We ran r2SCAN on vacancy-assisted Ga migration in W [Pm-3n, cubic] (on W's site, paired with a vacancy of W) (remark: not checked against measurements) and found that its migration energy for three-dimensional diffusion is 3.07 eV, its E_saddle,max (solute hops) − E_min (solute–vacancy pair) is 2.01 eV and its solute–vacancy binding energy (positive = attractive) is 0.30 eV. When vacancy-assisted W migration in ZrC [Fm-3m, cubic] (on Zr's site, paired with a vacancy of Zr) is calculated with optB86b-vdW on r²SCAN geometries (remark: not checked against measurements; a lower path may be missing; activation energies built on it missed their lab check), the migration energy for three-dimensional diffusion is 6.01 eV and the E_saddle,max (solute hops) − E_min (solute–vacancy pair) is 6.01 eV. We ran PBEsol on r²SCAN geometries on Nbᵢ diffusion in IrSi [Pnma, orthorhombic] (axes b < a < c) (remark: not checked against measurements) and found that its diffusion barrier along [010] is 1.64 eV, its migration energy for three-dimensional diffusion is 2.17 eV, its solution energy at the highest saddle point, relative to bulk Nb is 4.06 eV, its energy of the true interstitial relative to the lowest-energy configuration, in which it occupies a host site is 0.97 eV and its activation energy for migration as a true interstitial, with no stop on a host atom's site is 0.68 eV. We ran r2SCAN on Bᵢ diffusion in zincblende AlAs [F-43m, cubic] (path: the lowest for long-range travel, charge -1) (remark: not checked against measurements) and found that its diffusion energy barrier is 0.44 eV. When Cdᵢ diffusion in RhSi [Pnma, orthorhombic] (axes b < a < c) is calculated with r2SCAN (remark: not checked against measurements), the diffusion barrier along [010] is 1.65 eV, the E_m in the (100) plane is 1.84 eV, the migration energy for three-dimensional diffusion is 1.91 eV and the solution energy at the highest saddle point, relative to bulk Cd is 5.75 eV. When Liᵢ diffusion in VN [P-6m2, hexagonal] is calculated with r2SCAN (remark: not checked against measurements; a structure wasn't relaxed in its final electronic state), the diffusion barrier along [001] is 3.46 eV, the upper bound on the barrier to 3D long-range migration, E_m is 4.58 eV and the solution energy at the highest saddle point, relative to bulk Li is 6.78 eV. When diffusion of the pair of substitutional Pd and a vacancy on Ni sites in bulk CsCl-type NiAl is calculated with r2SCAN (remark: not checked against measurements), the energy barrier for migration is 2.74 eV. We ran RPBE on r²SCAN geometries on vacancy-assisted Be migration in TaB₂ [P6/mmm, hexagonal] (on Ta's site, paired with a vacancy of Ta) (remark: not checked against measurements; activation energies built on it missed their lab check) and found that its E_m in the (001) plane is 5.06 eV and its E_saddle,max (solute hops) − E_min (solute–vacancy pair) is 5.06 eV. When Os migration by the vacancy mechanism in Ti2AlN [P63/mmc] (on Al's site, paired with a vacancy of Al) is calculated with PBEsol on r²SCAN geometries (remark: not checked against measurements; activation energies built on it missed their lab check), the E_m in the (001) plane is 1.04 eV and the E_saddle,max (solute hops) − E_min (solute–vacancy pair) is 1.04 eV. When vacancy-assisted diffusion of substitutional Ni on Ti sites in Ti₂CN [I4₁/amd, tetragonal] (an ordered alloy) is calculated with r2SCAN (remark: not checked against measurements; activation energies built on it missed their lab check), the diffusion barrier along [010] is 3.53 eV, the upper bound on the barrier to 3D long-range migration, E_m is 3.58 eV and the E_saddle,max (solute hops) − E_min (solute–vacancy pair) is 1.43 eV. We ran PBEsol on diffusion of the interstitial H along the coincidence interface of Si-terminated CoSi2(111) with Ta-terminated WC-type TaN(0001) (matched at 7:12 surface cells, rotated by 10.9°, TaN strained by -2.2% and -2.2%) (remark: the same calculation in r2SCAN missed its lab check; an idealized interface) and found that its diffusion barrier along [-101] is 1.06 eV, its diffusion barrier along [1-21] is 1.06 eV, its minimum migration barrier over directions, relative to the bulk value is 0.76 eV and its migration barrier in the easiest direction minus the bulk's, plus the segregation energy is -0.39 eV. When Pd migration by the interstitial mechanism in rutile GeO2 [P42/mnm] (path: the lowest for long-range travel along one line, charge +2) is calculated with PBEsol (remark: not checked against measurements), the diffusion energy barrier is 0.87 eV, the volume of migration, defined as +∂E_m/∂p is -0.1 Å3, the strain derivative of the migration barrier for biaxial strain in the (001) plane (tensile positive) is -26 meV/% and the change in migration barrier per unit tensile strain, uniaxial stress along [100] is -6 meV/%.